Computed values

Formula  Symmetry  Case  Functional  Result
Zr2HfC3  Immm, orthorhombic  -  DFT (PBEsol)  mean density of states in a window of roughly ±0.2 eV centred on EF 0.150 states/eV per atom; polarization-averaged intraband plasma energy 3.269 eV; bulk resistivity × MFP, directional mean 30.19 10⁻¹⁶ Ω m²
CsF2  I4/mmm, tetragonal  -  hybrid DFT (HSE06)  mean density of states in a window of roughly ±0.2 eV centred on EF 0.401 states/eV per atom; mean Fermi speed 5.765 10⁵ m/s
Ag3O  P-31m  -  AM05  mean density of states in a window of roughly ±0.2 eV centred on EF 0.185 states/eV per atom
ordered Hf0.5Zr0.5Se1.5Te0.5  P3m1, trigonal  -  HSE06+D3(BJ)  mean density of states in a window of roughly ±0.2 eV centred on EF 0.113 states/eV per atom
NbWMo2  Imm2  -  BEEF-vdW  mean density of states in a window of roughly ±0.2 eV centred on EF 0.481 states/eV per atom; mean Fermi speed 7.128 10⁵ m/s
Sc2SiTe  R3m, rhombohedral  -  DFT-LDA  mean density of states in a window of roughly ±0.2 eV centred on EF 0.339 states/eV per atom; mean Fermi speed 4.204 10⁵ m/s
Al2Y  I4/mmm  -  hybrid DFT (HSE06)  mean density of states in a window of roughly ±0.2 eV centred on EF 0.610 states/eV per atom; mean Fermi speed 6.193 10⁵ m/s
HfPtNi2  P4/mmm, tetragonal  -  DFT (PBEsol)  mean density of states in a window of roughly ±0.2 eV centred on EF 0.280 states/eV per atom; mean Fermi speed 2.533 10⁵ m/s; polycrystalline shear modulus in the Voigt-Reuss-Hill approximation 102.5 GPa; isotropic Young's modulus in the Voigt–Reuss–Hill (VRH) scheme 266.1 GPa; C11 348.2 GPa; C12 172.6 GPa
BaFe2C2  I4/mmm, tetragonal  +3% biaxial (001) strain at constant perpendicular cell length  MN12-SX  mean density of states in a window of roughly ±0.2 eV centred on EF 0.185 states/eV per atom
MoGeSi  C2/m, monoclinic  -  DFT-LDA  mean density of states in a window of roughly ±0.2 eV centred on EF 0.141 states/eV per atom
SrTl  Pm-3m, cubic  -  LDA (VWN)  mean density of states in a window of roughly ±0.2 eV centred on EF 0.572 states/eV per atom; mean Fermi speed 7.655 10⁵ m/s
Ag2CuAl3  P-3m1, trigonal  same cell size and shape as Pd2CuAl3  DFT-LDA  mean density of states in a window of roughly ±0.2 eV centred on EF 0.314 states/eV per atom
ReAlB4  P6/mmm, hexagonal  -  rVV10  mean density of states in a window of roughly ±0.2 eV centred on EF 0.336 states/eV per atom
Ni5Al3  Cmmm  +2% biaxial strain in the (010) plane  WC  mean density of states in a window of roughly ±0.2 eV centred on EF 0.475 states/eV per atom
TaRuZnNi  Pmmm, orthorhombic  -  DFT-LDA  mean density of states in a window of roughly ±0.2 eV centred on EF 0.647 states/eV per atom; mean Fermi speed 3.211 10⁵ m/s
CaAu2Ge2  I4/mmm, tetragonal  same cell size and shape as CaPd2Ge2  DFT (r2SCAN)  mean density of states in a window of roughly ±0.2 eV centred on EF 0.256 states/eV per atom; polarization-averaged intraband plasma energy 5.864 eV; Drude plasma frequency for light polarized in the basal plane 5.456 eV; intraband plasma frequency ωp (E ∥ c) 6.603 eV; bulk resistivity × MFP, directional mean 14.53 10⁻¹⁶ Ω m²; ρ0λ within the basal plane 16.74 10⁻¹⁶ Ω m²
InB4P4Sb  Imm2, orthorhombic  -  DFT (r2SCAN)  mean density of states in a window of roughly ±0.2 eV centred on EF 0.059 states/eV per atom
CrB-type NiB  -  -  AM05  mean density of states in a window of roughly ±0.2 eV centred on EF 0.289 states/eV per atom; mean Fermi speed 4.453 10⁵ m/s
LaZnAl  Imma, orthorhombic  -  SCAN+rVV10  mean density of states in a window of roughly ±0.2 eV centred on EF 0.565 states/eV per atom
Fe2Pd3Au  P4/mmm  -  r2SCAN+rVV10  mean density of states in a window of roughly ±0.2 eV centred on EF 0.672 states/eV per atom; electron spin polarization in an energy window around EF -64.86 %; maximum spin magnetic moment on a single atom 3.333 μB
Ca3In2Ga  Cmmm  -  hybrid DFT (HSE06)  mean density of states in a window of roughly ±0.2 eV centred on EF 0.344 states/eV per atom
La3Ga2  I4/mmm, tetragonal  under biaxial strain of -3% in the (001) plane  r2SCAN+SOC  mean density of states in a window of roughly ±0.2 eV centred on EF 1.089 states/eV per atom; E_strain 6.499 meV per atom; average in-plane stress (tensile positive) -0.820 GPa
hexagonal CoS  -  -  DFT-LDA  mean density of states in a window of roughly ±0.2 eV centred on EF 0.793 states/eV per atom; mean Fermi speed 3.226 10⁵ m/s
SrGe2  R-3m, rhombohedral  -  HSEsol  mean density of states in a window of roughly ±0.2 eV centred on EF 0.120 states/eV per atom